- sapphire (aluminum(III) oxide), N$_\text{O}$-Ga$_\text{Al}$ associate, charge +2, spin 1/2, about C1 symmetry, nucleus: Ga with 5 O at 1.82 to 2.13 Å, part of the defect, 2.64 Å from the atom with the most spin: r²SCAN on HSE06 geometries C$_Q$(⁶⁹Ga) 30.7 MHz, atomic spin population (Voronoi partitioning) 0.003 electrons
- aqueous cleavage of the Si-H bond of Si(OSiH3)(SiH3)2-H (a cluster model of silicon's native oxide) by F⁻ with NH4⁺, associative reaction path, 1 M etchant as a preformed complex, 3 added explicit waters: ωB97M-V/SMD//B3LYP-D4 (remark: this method missed its lab check; no saddle was found, so a constrained structure stands in for it) electronic energy of the first transition state (Si-F bond formation) relative to the separated reactants -7.2 kJ mol⁻¹
- p(2×2)-reconstructed Ge(100) slab (initially adsorbate-free, tilted dimers) with HF added at an areal density of 6.3 nm⁻², recoil ejection of HF from the surface, 0 K, 1.28 nm² cell, kick of HF as one unit along the outward surface normal, not covalently bound, F outermost: r²SCAN+rVV10 on r²SCAN geometries (remark: the same calculation in r2SCAN missed its lab check on differences between elements' cohesive energies) energy to remove a neutral HF fragment to infinity without any relaxation 1.23 eV
- adsorbate-free (100) surface of Si$_{0.5}$Ge$_{0.5}$ with p(2×2)-ordered tilted dimers, C atom (bonded to 2 H, C and Zn; one of 2 alike) of intact adsorbed ZnEt2, adsorbate coverage of 0.82 per nm²: HSE06 ΔSCF on r²SCAN+rVV10 geometries (remark: not checked against measurements; one random arrangement of the alloy; at best metastable, as a reacted form is lower) C 1s chemical shift relative to C bonded to 2 H, C and Zn in gas-phase Zn(C2H5)2 -1.64 eV
- amorphous In-Zn-O with In:Zn = 1:5, O atom (bonded to 4 Zn; 3.02 Å from the defect) at an O vacancy (charge 0; the missing O was bonded to 4 Zn; nearest metals Zn at 1.6 Å, Zn at 1.7 Å, Zn at 1.8 Å, Zn at 2.5 Å and In at 3.0 Å): r2SCAN (remark: such values missed their lab check; a learned potential made the glass; it may ionize in a larger cell) ¹⁷O NMR quadrupolar coupling parameter C_Q 1.64 MHz, electric field gradient asymmetry parameter 0.14
- amorphous In-Ga-Zn-O (In:Ga:Zn = 1:4:1), Ga atom (bonded to 5 O at 1.88 to 2.08 Å), pristine, quenched model 3: LAK on r²SCAN geometries (remark: such values missed their lab check; a learned potential made the glass) C_Q(⁷¹Ga) 13.2 MHz
- gallium mononitride (GaN), Mn$_\text{Ga}$-B$_\text{Ga}$ associate, charge +1, spin 3/2, about C1 symmetry, nucleus: Mn with 4 N at 1.87 to 1.94 Å, part of the defect and with the most spin: r²SCAN on HSE06 geometries (remark: transition-metal guests' couplings missed their lab check; the orbital term is left out, and may be large) isotropic ⁵⁵Mn HFC a$_{iso}$ -62.5 MHz, uniaxial hyperfine parameter b of manganese-55 (defined by A∥ = a + 2b) -22.1 MHz
- α-SiO$_2$(0001) (quartz) with 9.7 geminal Si–OH groups per nm², surface O atom (bonded to H and Si, and to B of the adsorbate; donating an H bond to O; 0.2 Å below the adsorbate-free surface's top heavy atom) beside intact adsorbed BH3, adsorbate coverage of 0.70 per nm²: PBEsol ΔSCF on r²SCAN+rVV10 geometries (remark: its lab check passed, but had no case like this) O 1s BE (vs. E$_{vac}$ of the adsorbate-free surface, one-point calibration to experiment) 539.16 eV, E$_B$(O 1s) − E$_B$(substrate O 1s) 1.18 eV
- TiC (space group Fm-3m), Na migration by the interstitial mechanism: r2SCAN QTAIM charge of Na in the ground-state configuration 0.70 e, magnetic moment of Na in the lowest-energy state 0 μ_B, defect relaxation volume in the ground state 18.1 Å^3, d$_{min}$(Na-C) in the lowest-energy configuration 2.29 Å, d$_{min}$(Na-Ti) in the lowest-energy configuration 2.31 Å
- amorphous In-Ga-Zn oxide (In:Ga:Zn = 1:1:4), In atom (bonded to 5 O; 3.66 Å from the defect) at an O vacancy with one H 2.9 Å away (charge -1; as H on metal; the missing O was bonded to 4 Zn; the metals nearest to the vacant site are Zn at 1.1 Å, Zn at 1.6 Å, Zn at 2.2 Å, Zn at 3.2 Å and Zn at 3.3 Å): r2SCAN (remark: such values missed their lab check, which had only other elements; a learned potential made the glass; metals trap two of the electrons, and in HSE06 such forms are almost never as stable as charge +1; includes a lasting rearrangement of the glass) QCC C_Q for In-115 -240 MHz, electric field gradient asymmetry parameter 0.54
- 4H-SiC(0001) with 1 ML OH (one per top Si atom), reaction O-H* + SiH3(NiPr2) → O-SiH3* + HNiPr2 (first ligand exchange), periodic surface cell, 0.98 nm²: HSE06-D3(BJ)//r²SCAN+rVV10 (remark: not checked against measurements; on the hexagonally stacked one of this polytype's two terraces; the by-product is still bonded) reaction energy from separated reactants to adsorbed products, before desorption -0.37 eV
- monoclinic ZrO2 (space group P21/c), interstitial C, net spin 1 μB at charge -1 and 0 μB at charge -2, in a metastable form at charge -2: HSE06 (remark: one charge is never the lowest (negative U)) generalized coordinate change ΔQ, charge states -1/-2 2.19 amu^½ Å, maximum ionic displacement between the -1 and -2 charge states 0.15 Å